DFT results

[PBE+D3(BJ)] W₃MoTeSe₇ (Pm, monoclinic): crystal density = 8.772 g/cm3, mean nearest-neighbour (NN) spacing = 2.558 angstrom, a-axis lattice constant = 5.983 angstrom, b-axis length = 3.298 angstrom, lattice constant c = 12.75 angstrom, β angle of the conventional unit cell = 92.17 °